## amorphous In-Zn oxide (In:Zn = 5:1), O atom (of those within 4 Å) whose 1s level changes most at an O vacancy (charge +2)
r2SCAN with a full core hole results
remark: such values missed their lab check; a learned potential made the glass; some sites aren't minima in HSE06; some sites include a lasting rearrangement of the glass
shift of the centroid of the O K-edge absorption (relative to the same atom without the defect, mean over the 8 sites where it's bonded to 3 In and 1 Zn): -0.17 eV
shift of the centroid of the O K-edge absorption (relative to the same atom without the defect, mean over the 13 sites where it's bonded to 4 In): -0.15 eV